Simulation summary

## Zr4GaC2P (space group P-6m2, no. 187), Hf atom occupying a Zr lattice site (Hf_Zr) (site 2 of 2), 25% Hf doping
DFT (PBEsol) results
density of states within about 0.4 eV of the Fermi energy: 0.411 states/eV per atom

## MoAs2 (010) (space group C2/m, no. 12), 9.8 Å thick layer
GAM results
density of states within about 0.2 eV of the Fermi energy: 0.559 states/eV per atom

## enargite Cu3AsS4, Fe atom occupying a Cu lattice site (Fe_Cu) (site 1 of 2), substitution level 1/12
HSE06 hybrid DFT results
energy of substitution: 0.05 eV

## Al2PBi (space group I-42d, no. 122), Si atom occupying a P lattice site (Si_P), substitution level 1/8
r2SCAN+SOC results
energy of substitution: 1.98 eV